an adlayer of Cp on Si/Ti-terminated C54-TiSi2(131) (axes a < b < c), 1.84 nm² cell; rev-vdW-DF2; surface work function at 2.2 adsorbates/nm²: 4.15 eV; layer-averaged Bader charge of the adsorbates at a surface density of 2.2 nm⁻²: -0.50 e; surface work function at 2.7 adsorbates/nm²: 4.21 eV; layer-averaged Bader charge of the adsorbates at a surface density of 2.7 nm⁻²: -0.51 e; surface work function at 3.3 adsorbates/nm²: 4.14 eV; layer-averaged Bader charge of the adsorbates at a surface density of 3.3 nm⁻²: -0.54 e
Nb3Al [No. 223], unsupported nanowire of diameter 0.86 nm with its axis along [110], made, modeled as a periodic Al6Nb18 cell of 24 atoms; r²SCAN (remark: this method missed its lab check on elements' work functions; magnetic here, unlike the bulk, perhaps spuriously); electron work function: 3.41 eV
initially bare Pd(100), after adsorbing 3.3 Cl per nm², 1.21 nm² cell; RPBE//r2SCAN+rVV10 (remark: its electronic state is in doubt; r2SCAN+rVV10 missed its lab check on level shifts; r2SCAN+rVV10's magnetism here may be an artefact); E_vac − EF: 5.04 eV; work function change relative to the unmodified surface: 0.13 eV
Ti [No. 194], unsupported nanowire of diameter 0.61 nm with its axis along [2-1-10], made, 5 atoms per unit cell; RPBE on rescaled r2SCAN geometries (remark: this method missed its lab check on elements' work functions; partly reconstructed from the ideal cut); electron work function: 3.49 eV
Cl-adsorbed Au(100) (θ = 17.8 Cl/nm², initially adsorbate-free surface), 1.34 nm² slab cell; RPBE//r2SCAN+rVV10 (remark: a lower structure may exist; a rebuilt layer, which a real surface needn't reach; r2SCAN+rVV10 missed its lab check on level shifts); E_vac − EF: 6.76 eV; work function change relative to the unmodified surface: 1.91 eV
C2H5 overlayer on the Al/Cu-terminated η2-CuAl(001) surface, indexed with b < c < a, slab cell with a surface area of 1.23 nm²; rev-vdW-DF2 (remark: the surface itself rearranges; a forced packing, past saturation); surface work function at 8.9 adsorbates/nm²: 4.37 eV; layer-averaged Bader charge of the adsorbates at a surface density of 8.9 nm⁻²: -0.66 e
CoSi [No. 198], unsupported nanowire of diameter 1.32 nm with its axis along [111], made, modeled as a periodic Co49Si49 cell of 98 atoms; r²SCAN (remark: this method missed its lab check on elements' work functions; magnetic here, unlike the bulk, perhaps spuriously); electron work function: 4.54 eV
Ag [No. 225], isolated 0.71 nm thick (111) slab, slab of 3 atomic layers, ordered O adlayer (6.9 atoms/nm²) on the top surface; r²SCAN (remark: this method missed its lab check on elements' work functions; magnetic here, unlike the bulk, perhaps spuriously); electron work function W, mean of the top and bottom sides: 5.49 eV
HfN [No. 225], unsupported nanowire of diameter 0.43 nm with its axis along [111], made, modeled as a periodic Hf5N5 cell of 10 atoms; PBEsol on rescaled r2SCAN geometries (remark: this method missed its lab check on elements' work functions; counted from a Fermi level inside its gap); electron work function: 3.13 eV
Br-adsorbed Mo(100) (θ = 15.2 Br/nm², initially adsorbate-free surface), 0.79 nm² slab cell; RPBE//r2SCAN+rVV10 (remark: a rebuilt layer, which a real surface needn't reach; its electronic state is in doubt; r2SCAN+rVV10 missed its lab check on level shifts; r2SCAN+rVV10's magnetism here may be an artefact); E_vac − EF: 5.52 eV; work function change relative to the unmodified surface: 1.61 eV
ScAl [No. 221], unsupported nanowire of diameter 1.32 nm with its axis along [100], made, modeled as a periodic Al12Sc12 cell of 24 atoms; RPBE on rescaled r2SCAN geometries (remark: this method missed its lab check on elements' work functions); electron work function: 3.46 eV
TiSi [No. 62], unsupported nanowire of diameter 1.02 nm with its axis along [010], made, modeled as a periodic Ti10Si10 cell of 20 atoms; RPBE on rescaled r2SCAN geometries (remark: this method missed its lab check on elements' work functions); electron work function: 3.74 eV
Al3Ir [No. 194], unsupported nanowire of diameter 1.35 nm with its axis along [2-1-10], made, modeled as a periodic Al30Ir10 cell of 40 atoms; RPBE on rescaled r2SCAN geometries (remark: this method missed its lab check on elements' work functions); electron work function: 4.33 eV
TaSi2 [No. 180], unsupported nanowire of diameter 0.45 nm with its axis along [10-10], made, modeled as a periodic Ta3Si6 cell of 9 atoms; RPBE on rescaled r2SCAN geometries (remark: this method missed its lab check on elements' work functions; partly reconstructed from the ideal cut); electron work function: 4.37 eV
TaN [No. 225], unsupported nanowire of diameter 0.74 nm with its axis along [100], made, modeled as a periodic Ta9N9 cell of 18 atoms; PBEsol on rescaled r2SCAN geometries (remark: this method missed its lab check on elements' work functions); electron work function: 3.63 eV
Pd2Al3 [No. 164], unsupported nanowire of diameter 1.25 nm with its axis along [0001], made, modeled as a periodic Al24Pd16 cell of 40 atoms; RPBE on rescaled r2SCAN geometries (remark: this method missed its lab check on elements' work functions); electron work function: 4.42 eV
Al2Sc [Fd-3m], free-standing 1.09 nm thick (111) film, 9 atomic layers, both faces Al-terminated and cut 1.64 Å above the next Sc layer; PBEsol on rescaled r2SCAN geometries (remark: this method missed its lab check on elements' work functions); electron work function: 4.35 eV
an adlayer of atomic F on Ir(100), 1.19 nm² cell; rev-vdW-DF2; surface work function at 7.6 adsorbates/nm²: 6.73 eV; layer-averaged Bader charge of the adsorbates at a surface density of 7.6 nm⁻²: -0.55 e; surface work function at 10.1 adsorbates/nm²: 6.86 eV; layer-averaged Bader charge of the adsorbates at a surface density of 10.1 nm⁻²: -0.54 e; surface work function at 13.4 adsorbates/nm²: 7.93 eV; layer-averaged Bader charge of the adsorbates at a surface density of 13.4 nm⁻²: -0.49 e
one Cd atom on free-standing graphene with a six-atom hole (one ring) whose 6 rim atoms each carry one F, where it lands, in a periodic sheet of 72 atoms; r2SCAN+rVV10; adatom-side work function: 4.44 eV
adlayer of cod on Al/Cu-terminated θ-CuAl2(101), 1.41 nm² cell, cod: 1,5-cyclooctadiene; rev-vdW-DF2 (remark: the surface itself rearranges; a forced packing, past saturation); surface work function at 5.0 adsorbates/nm²: 4.01 eV; layer-averaged Bader charge of the adsorbates at a surface density of 5.0 nm⁻²: -0.82 e
NbSi2 [No. 180], unsupported nanowire of diameter 0.97 nm with its axis along [10-10], made, modeled as a periodic Nb14Si28 cell of 42 atoms; r²SCAN (remark: this method missed its lab check on elements' work functions); electron work function: 4.20 eV
Ni2Si [No. 62], unsupported nanowire of diameter 0.81 nm with its axis along [010], made, modeled as a periodic Ni12Si6 cell of 18 atoms; PBEsol on rescaled r2SCAN geometries (remark: this method missed its lab check on elements' work functions; partly reconstructed from the ideal cut); electron work function: 4.62 eV
N(CH3)2/RuAl(110), Al/Ru-terminated surface, slab cell with a surface area of 1.01 nm²; rev-vdW-DF2; surface work function at 3.9 adsorbates/nm²: 3.35 eV; layer-averaged Bader charge of the adsorbates at a surface density of 3.9 nm⁻²: -0.67 e; surface work function at 4.9 adsorbates/nm²: 3.26 eV; layer-averaged Bader charge of the adsorbates at a surface density of 4.9 nm⁻²: -0.37 e; surface work function at 5.9 adsorbates/nm²: 3.17 eV; layer-averaged Bader charge of the adsorbates at a surface density of 5.9 nm⁻²: -0.55 e
WC [No. 187], isolated 0.71 nm thick (0001) slab, 5-atomic-layer slab, W termination on both surfaces, ordered Cl overlayer adsorbed on the upper one at a coverage of 6.8 atoms/nm²; RPBE on rescaled r2SCAN geometries (remark: this method missed its lab check on elements' work functions); electron work function W, mean of the top and bottom sides: 4.09 eV
Al3Ti [No. 139], isolated 2.28 nm thick (112) slab, D0₂₂ (tI8) structure, thickness 10 atomic layers; r²SCAN (remark: this method missed its lab check on elements' work functions; magnetic here, unlike the bulk, perhaps spuriously); electron work function: 4.17 eV
OsAl [No. 221], unsupported nanowire of diameter 0.81 nm with its axis along [111], made, modeled as a periodic Al10Os10 cell of 20 atoms; RPBE on rescaled r2SCAN geometries (remark: this method missed its lab check on elements' work functions; partly reconstructed from the ideal cut); electron work function: 4.66 eV
Br-adsorbed Al(100) (θ = 9.4 Br/nm², initially adsorbate-free surface), 1.27 nm² slab cell; RPBE//r2SCAN+rVV10 (remark: a rebuilt layer, which a real surface needn't reach; r2SCAN+rVV10 missed its lab check on level shifts); E_vac − EF: 5.25 eV; work function change relative to the unmodified surface: 1.01 eV
H-adsorbed Nb(110) (θ = 13.0 H/nm², initially adsorbate-free surface), 0.92 nm² slab cell; r2SCAN+rVV10 (remark: this method missed its lab check on level shifts); E_vac − EF: 4.51 eV; work function change relative to the unmodified surface: -0.18 eV
Cu2Al3 [No. 164], isolated 0.82 nm thick (11-20) slab, 4-atomic-layer-thick film; r²SCAN (remark: this method missed its lab check on elements' work functions); electron work function: 4.59 eV
NbP [No. 109], isolated 0.66 nm thick (112) slab, 6 atomic planes, different top and bottom terminations (top: Nb), ordered array of 3.4 Cl adatoms per nm² on the upper surface; PBEsol on rescaled r2SCAN geometries (remark: this method missed its lab check on elements' work functions); electron work function W, mean of the top and bottom sides: 4.64 eV
N/Ti5Si3(0001) adlayer system with atomic N on the mixed Si/Ti termination, slab cell with a surface area of 1.44 nm²; rev-vdW-DF2 (remark: the surface itself rearranges; may be far too high, as forms that rebuild the surface were set aside); surface work function at 16.7 adsorbates/nm²: 5.52 eV; layer-averaged Bader charge of the adsorbates at a surface density of 16.7 nm⁻²: -1.80 e
Cu3Al [No. 59], unsupported nanowire of diameter 0.98 nm with its axis along [001], made, repeat unit Al7Cu21 (28 atoms), axes chosen so that a is shorter than b; RPBE on rescaled r2SCAN geometries (remark: this method missed its lab check on elements' work functions); electron work function: 4.29 eV